First-principles data

According to PET-OMAD-S (machine-learned potential), BaSr2Sn3O9 in P4/mmm (+1.6% uniaxial strain along [110]) has a V/N of 14 Å³/atom.
According to r²SCAN, a two-dimensional crystal of TiSnTaTe₆ has a heat of formation of -0.4 eV per atom.
At the GLLB-SC level, SiC3 in Imm2 (+3% uniaxial strain along [100]) shows a harmonic average of the effective mass of holes over crystal directions of 0.424 m0.
At the GGA-PBE level, CaGa₄O₇ in C2/c (biaxially strained by +2% in the (001) plane) shows an electron band mass of 0.35 m0.
According to LDA, ordered Ba₀.₅Sr₀.₅HfO₃ in Amm2 has a heat of formation of -3.7 eV per atom.
At the PET-OMat-S (machine-learned potential) level, ordered AlP₀.₂₅As₀.₅Sb₀.₂₅ in Pmm2 shows a V/N of 24 Å³/atom.
According to GGA-PBE, Nb₄MoCN₄ in R3m (at a pressure of 7.5 GPa) has a density of states within about 0.2 eV of the Fermi energy of 0.447 states/eV per atom.
At the GGA-PBEsol level, Pb₂RuTaO₆ in P4/mmm (+2% axial strain in the [001] direction) shows a magnetic moment of 0.1 μ_B/atom.
According to LDA, TiTa in Cmmm (at the lattice parameters of TiW) has a mean nearest-neighbour distance of 2.675 Å and a mean Ta-site bond distance (CN = 8) of 2.708 Å.
At the GGA-PBE level, ScIn3O6 in P-3m1 shows an electron band mass of 0.23 m0.
At the AM05 level, MoAlN₂ in P3m1 shows a heat of formation of -0.8 eV per atom.
According to GGA-PBE, LaYSc₂O₆ in I-42m (remark: doubtful) has a harmonic average of the effective mass of holes over crystal directions of 1.028 m0.
According to GGA-PBEsol, ordered InAl₀.₅Ga₀.₅O₃ in R3 (at a pressure of 12 GPa) has an electron band mass of 0.26 m0.
According to PBEsol+D3(BJ), NaMg₄LaAs₄ in P2/m has an electron band mass of 0.37 m0.
At the GGA-PBEsol level, ordered Ge₀.₅Si₂.₅N₄ in R-3m (at a pressure of 9 GPa) shows a relative volume variation of -2.799 %.
According to GGA-PBEsol, Mg6SSe3Te2 in P3m1 has a harmonic average of the effective mass of holes over crystal directions of 0.512 m0.
Experimentally, unstrained SrSnO3 (perovskite, Pnma) has a static permittivity of 18 (ceramic, 293 K, at 1 MHz). At the GGA-PBEsol level, SrSnO₃ in Pm-3m (at the lattice parameters of SrTiO₃) shows an εs of 26.
According to GGA-PBEsol, SrInGe in Pnma has a ρ of 5.818 g cm⁻³, a mean nearest-neighbour distance of 2.950 Å, a lattice parameter along the a axis of 7.500 Å, a lattice parameter b of 4.486 Å, a c of 9.334 Å and a mean Ge-site bond distance (CN = 9) of 3.133 Å.
According to GGA-PBEsol, SiSn in P63mc (+1% uniaxial strain along [1-100]) has a V/N of 27 Å³/atom.
At the GGA-PBEsol level, Sn9Si7 in Cm (+1.2% biaxial strain in the (001) plane) shows a distance from Si to its farthest first-shell neighbor of 2.656 Å and a strain perpendicular to the (001) plane of -1.177 %.
At the GGA-PBE level, ordered Mg₀.₈Cd₀.₂O in I4/m shows a V/N of 11 Å³/atom.
At the LAK level, MoNi in R-3m (remark: doubtful: it includes the strain energy of another functional's geometry) shows a heat of formation of 0.4 eV per atom.
At the revPBE level, Cr₂VWMn₄ in R-3m shows a density of states within about 0.2 eV of the Fermi energy of 1.295 states/eV per atom.
At the optB86b-vdW level, layered perovskite Sr₂VO₄ (biaxially strained by -0.75% in the (110) plane) shows a magnetic moment of 0.1 μ_B/atom.
At the GGA-PBEsol level, NbW₆ in Fmmm (remark: doubtful: the k-mesh, or the interpolation on it, may be too coarse) shows a density of states within about 0.2 eV of the Fermi energy of 0.399 states/eV per atom.
At the SevenNet-0 (machine-learned potential) level, LaLuCO in R3m shows a V/N of 17 Å³/atom.
According to SCAN, calcite-type ScBO₃ has an electron band mass of 1.45 m0.
At the rSCAN level, GdPt4In in F-43m (+0.75% biaxial strain in the (001) plane) shows a density of states within about 0.2 eV of the Fermi energy of 0.517 states/eV per atom, a degree of spin polarisation around EF of 6.17 % and a max. atomic spin moment ms of 6.785 μ_B.
At the r²SCAN level, HgZnSe2 in P3m1 shows a heat of formation of -0.5 eV per atom.
At the PET-OMAD-S (machine-learned potential) level, ordered Ba₀.₅Ca₀.₅Ga₂O₄ in Imm2 (+2% equibiaxial strain in (001), other strain components zero) shows a strain-induced change in total energy of 6.525 meV atom⁻¹ and a direction-averaged in-plane stress σip (positive for tension) of 3.544 GPa.
At the SevenNet-0 (machine-learned potential) level, TiNi3 in Pm-3m (on the lattice of FeNi3) shows a wavenumber of the lowest-lying optical phonon at the Brillouin zone centre (negative if imaginary) of 187.7 cm^-1.
At the PET-OMat-S (machine-learned potential) level, TiNb₂CN₂ in I4mm shows an elastic stiffness constant C44 of 113.8 GPa.